Simulation summary

crystal	system	functional	remark	Si 2p3/2 XPS peak position on a binding-energy scale zeroed at the adsorbate-free surface's vacuum level and calibrated with one measured line [eV]	Si 2p3/2 BE shift from the substrate signal [eV]
clean Si(100)-p(2×2) with buckled dimers	surface Si atom (bonded to 3 Si, and to Ti of the adsorbate; 0.1 Å below the adsorbate-free surface's top heavy atom; one of 2 alike) beside intact adsorbed Ti(OMe)4, at a coverage of 0.85/nm²	HSE06 ΔSCF on r2SCAN+rVV10 geometries	its lab check passed, but had no case like this	103.70	-0.59